Simulation summary

trigonal CdHgTe₂ (space group P3m1), +1% uniaxial strain along [11-20]
functional: Stillinger-Weber (force field)
softest optical mode frequency at q = 0 (negative if unstable): 45.17 cm-1

cubic ScRuGe₂ (space group Fm3̄m)
functional: SevenNet-0 (machine-learned potential)
softest optical mode frequency at q = 0 (negative if unstable): -79.11 cm-1

tetragonal TiTaCN (space group P4/mmm)
functional: WC
softest optical mode frequency at q = 0 (negative if unstable): 217.7 cm-1

1T-Li₂MnO₂, +1.5% uniaxial strain along [0001], other dimensions held
functional: rigid-ion Morse (force field)
softest optical mode frequency at q = 0 (negative if unstable): 204.2 cm-1

ZrTiO4 (space group I-4m2), +1.6% biaxial strain in the (001) plane, other dimensions held
functional: PBE
softest optical mode frequency at q = 0 (negative if unstable): -231.0 cm-1
average high-frequency dielectric constant: 5.644

trigonal Co₅Pd (space group P3̄m1)
functional: MACE-MPA-0 (machine-learned potential)
softest optical mode frequency at q = 0 (negative if unstable): 33.22 cm-1

InGa2Sb3 (space group P3m1)
functional: LDA
softest optical mode frequency at q = 0 (negative if unstable): 33.40 cm-1

trigonal MgSnN₂ (space group P3m1)
functional: RPBE
softest optical mode frequency at q = 0 (negative if unstable): 125.5 cm-1

rhombohedral InTe (space group R3m)
functional: LDA
softest optical mode frequency at q = 0 (negative if unstable): 33.93 cm-1

cubic Cr₃GaO (space group Pm3̄m), at 15 GPa
functional: vdW-DF-cx
softest optical mode frequency at q = 0 (negative if unstable): 67.61 cm-1

PbGeO4 (space group Cmmm)
functional: PBE
softest optical mode frequency at q = 0 (negative if unstable): 49.55 cm-1

orthorhombic Co₃Ag₃Sn₂ (space group Pmm2)
functional: PET-OMat-S (machine-learned potential)
softest optical mode frequency at q = 0 (negative if unstable): 32.81 cm-1

Ga3Al2As4Sb (space group R3m)
functional: PBE
softest optical mode frequency at q = 0 (negative if unstable): 39.30 cm-1

rhombohedral InCu₃O₂ (space group R3̄m)
functional: MACE-MPA-0 (machine-learned potential)
remark: doubtful: it relaxed to a cell whose proportions differ from the given one's by over 8%
softest optical mode frequency at q = 0 (negative if unstable): 37.46 cm-1

h-ScN (space group P6₃/mmc)
functional: revPBE+D3(BJ)-ATM
softest optical mode frequency at q = 0 (negative if unstable): 247.8 cm-1

hexagonal CdZn (space group P6̄m2)
functional: PET-OMAD-S (machine-learned potential)
remark: doubtful: it relaxed to a cell whose proportions differ from the given one's by over 8%
softest optical mode frequency at q = 0 (negative if unstable): 89.64 cm-1

MgAg2Sc (space group Fm-3m)
functional: PBE
softest optical mode frequency at q = 0 (negative if unstable): 81.72 cm-1

B2NP (space group P-6m2)
functional: LDA
softest optical mode frequency at q = 0 (negative if unstable): -291.1 cm-1

orthorhombic B₄N₃P (space group Pmm2)
functional: GFN1-xTB (tight binding)
softest optical mode frequency at q = 0 (negative if unstable): -319.4 cm-1

cubic GaAl₃N₄ (space group P4̄3m), -3% biaxial strain in the (001) plane
functional: PBEsol
softest optical mode frequency at q = 0 (negative if unstable): 240.5 cm-1
average high-frequency dielectric constant: 4.856

orthorhombic TiTaSiGe (space group Pmm2)
functional: PET-OMAD-S (machine-learned potential)
softest optical mode frequency at q = 0 (negative if unstable): 65.34 cm-1

hexagonal TiSiO₄ (space group P6₃mc)
functional: r²SCAN+rVV10
softest optical mode frequency at q = 0 (negative if unstable): -42.50 cm-1

monoclinic Al₈C₃Sn₃ (space group C2/m)
functional: PET-OMat-S (machine-learned potential)
softest optical mode frequency at q = 0 (negative if unstable): -284.1 cm-1

cubic CaTaO₃ (space group Pm3̄m)
functional: SevenNet-l3i5 (machine-learned potential)
softest optical mode frequency at q = 0 (negative if unstable): -90.58 cm-1

rhombohedral AuBiPI (space group R3m)
functional: LDA
softest optical mode frequency at q = 0 (negative if unstable): 53.77 cm-1

CuAl2 (space group Fm-3m), on the lattice of PtAl2
functional: PET-MAD-S 1.6 (machine-learned potential)
softest optical mode frequency at q = 0 (negative if unstable): 223.2 cm-1

Sc2CO5 (space group Imm2)
functional: SevenNet-l3i5+D3(BJ) (machine-learned potential)
softest optical mode frequency at q = 0 (negative if unstable): -260.3 cm-1

trigonal Cd₂ZnCl₆ (space group P3̄m1)
functional: PBE+D3(BJ)
softest optical mode frequency at q = 0 (negative if unstable): 17.64 cm-1

orthorhombic MnNiZn₂Te₄ (space group Pmm2)
functional: PET-OMat-S (machine-learned potential)
softest optical mode frequency at q = 0 (negative if unstable): 37.09 cm-1

Sr3Hf2NbO9 (space group P4/mmm)
functional: MACE-MPA-0 (machine-learned potential)
softest optical mode frequency at q = 0 (negative if unstable): -38.36 cm-1

monoclinic ScAlO₃ (space group C2/m)
functional: rigid-ion Morse (force field)
softest optical mode frequency at q = 0 (negative if unstable): 137.5 cm-1

Ba2LiSbO4 (space group P4/mmm)
functional: SevenNet-0 (machine-learned potential)
softest optical mode frequency at q = 0 (negative if unstable): -74.80 cm-1